First-principles data

| Formula | System | Method | Computed band gap [eV] |
|---|---|---|---|
| AsY | (001) film, around 12 Å in thickness | hybrid DFT (HSE06) | 0.00 |